DFT results

MgIn2VO6 (R3), neutral V-on-Mg antisite, 40-atom cell by N12 → N(E) within ~0.4 eV of EF 0.356 states/eV per atom, DOS spin polarization near EF 99.26 %, net spin magnetization integrated over the cell 6.999 μB, maximum local spin moment 1.607 μB
Pd8ZnIn2 (C2/m) by r2SCAN meta-GGA → minimum interatomic distance 2.613 Å
(110)-oriented PtNiCu3 surface (Imm2), film thickness 8.4 Å by HSE06 hybrid DFT → computed energy gap 0.00 eV
Zr3TiAs4 (P3m1) by r2SCAN meta-GGA → unit-cell edge length a 3.787 Å, c 12.68 Å
ThSi2-type YSi2 (I41/amd) by r2SCAN meta-GGA → unit-cell edge length a 3.995 Å, c 14.40 Å; vs experimental value: a = 4.04, c = 13.42 Å (alpha-ThSi2 type)
2H-molybdenum(IV) telluride by M05-2X → computed max. energy gap near EF 3.250 eV, computed HOMO-LUMO gap 3.250 eV; vs experimental value: band gap = 1.0 eV (single crystal, resistivity versus temperature)
ordered Sc0.75Ga0.25N (Pmmm), silicon substitutional on nitrogen (site 4 of 5), 12.5% Si-doped by BLYP (remark: doubtful) → net spin magnetization integrated over the cell 0.109 μB, maximum local spin moment 0.056 μB
A15 Nb3Al (Pm-3n) by WC → N(E) within ~0.4 eV of EF 1.272 states/eV per atom
PdNi4 (C2/m), (001) surface, 15.9 Å film by DFT (PBEsol) → E_vac − EF 4.74 eV
double perovskite Ba2UZnO6, neutral uranium-on-zinc antisite, 40-site supercell, all Δμ = 0 relative to the elemental phases by r2SCAN meta-GGA (remark: doubtful: the cell isn't fully relaxed) → formation energy E_f -5.82 eV
BeCuS2 (P-4m2) by DFT (PBEsol) (remark: doubtful: the cell and its end members may not have kept one structure) → ΔE_mix vs. F-43m BeS and F-43m CuS 50.76 meV atom⁻¹
Ga2TeS (P-3m1), sheet, 4 layers by DFT-LDA → IP 5.56 eV
WIr, (110)-cut slab, roughly 8 angstroms thick by DFT-LDA → E_vac − EF 4.86 eV
(10-10)-oriented Ca2Mg3Ir surface (P63/mmc), film thickness 5.1 Å by DFT (PBEsol) → E_vac − EF 2.84 eV
NiAs-type AuSn, yttrium substitutional on tin, 12.5% Y-doped by DFT (PBEsol) → N(E) within ~0.4 eV of EF 0.385 states/eV per atom
Hf5IrGa2 (Fmmm), neutral vacant hafnium site (6-fold site), 32-site supercell, all Δμ = 0 relative to the elemental phases by HSE06 hybrid DFT (remark: doubtful: it includes the strain energy of another functional's geometry) → formation energy E_f 2.42 eV